DFT results

HSE gives interstitial O near SiO₂-covered polar faces of GaN (3.0 Å into the GaN from interface 1, the Ga face, (0001), of GaN against SiO2, bonded to 4 Ga at charge +2, bonded to 3 Ga + 1 N at charge 0) (remark: one site in one model; includes a wider rearrangement of the stack; the defect moves or rebonds away from this site; this method missed its lab check) a transition level above valence band of GaN (+2/+1) of 1.37 eV, a transition level below conduction band of GaN (+2/+1) of 1.84 eV, a transition level above valence band of amorphous SiO2 (+2/+1) of 2.40 eV, a transition level below conduction band of amorphous SiO2 (+2/+1) of 5.07 eV, a transition level above valence band of GaN (+1/0) of 2.33 eV and a transition level below conduction band of GaN (+1/0) of 0.88 eV.